RPBE//r2SCAN+rVV10 predicts that the etch step (*N)2(*NH)Si(NH2) + HF(g) → (*N)2(*NH)SiF + NH3(g) (HF replacing NH2, with a neighbouring group of the surface as the proton's relay) on amorphous Si3N4 functionalized with NH2 (4.3/nm²) and NH (4.3/nm²) (at the Si that starts bonded to N at 1.71, N at 1.71, N at 1.81 and N at 1.85 Å, whose 1.71 Å bond breaks, 1.16 nm² cell) (remark: not checked against measurements; a proton is already shared or passed in the adsorbed state; one patch of a glass that a learned potential made; one site of one small amorphous model; the surface is metastable, as it has a lower form) has an E_ads = E(surface + reactant) − E(surface) − E(reactant) of -0.54 eV.

ωB97M-V//r2SCAN+rVV10 predicts that the etch step (*C)2CH2 + H(g) → (*C)CH3 + *C• (H• breaking the C-C back bond; once the site has reacted with 1 H2) on mono-H diamond(100)-(2×1), one H per dimer atom (1.01 nm² cell) (remark: not checked against measurements) has an E_ads of the reactant prior to reaction (more negative = stronger binding) of 0.03 eV and a reaction energy from the separated reactants to the product of 0.08 eV.

ωB97M-V//r2SCAN+rVV10 gives the ligand transfer F* + SiCl3(CH3) → Cl* + SiFCl2(CH3), which hands Cl to a top Sn atom (originally bonded to 6 F) on SnF4(001) (1.65 nm² cell) (remark: not checked against measurements) an E_ads of the reactant prior to reaction (more negative = stronger binding) of -0.41 eV, a ΔE_rxn (separated reactants → separated products) of -0.87 eV, a final-state energy before desorption, relative to the separated reactants of -1.31 eV and an E_des(product) of 0.45 eV.

rev-vdW-DF2//r2SCAN+rVV10 predicts that the reaction O-SiMe3* + Ti(OiPr)4 → O-Ti(OiPr)3* + SiMe3(OiPr) (inhibitor's displacement; following O-H* + SiMe3(NMe2) → O-SiMe3* + HNMe2; the grafted Si is bonded to one O of the surface) on silanol-terminated SiO2(101) in the α-cristobalite structure, α_OH = 4.9 OH/nm² (single silanols only) (1.63 nm² cell) (remark: not checked against measurements) has an adsorption energy before reaction, E(adsorbed) − E(separated) of -1.35 eV, a ΔE_rxn from the separated reactants to the separated products of -0.43 eV, an E(separated products, best site found) − E(separated reactants) of -0.63 eV, a product-complex energy relative to the separated reactants (products adsorbed, not yet desorbed) of -0.68 eV and an energy required to desorb the gaseous product of 0.25 eV.